rhombohedral NaKSb2O6 (R3) by DFT-r2SCAN → energy of mixing from NaSbO3 and KSbO3 in the R-3 structure 21.12 meV/atom